| Compound | Space group | Method | Incompressibility [GPa] |
|---|---|---|---|
| MgCu2GeSe3Te | Cm, monoclinic | DFT (PBEsol) | 60 |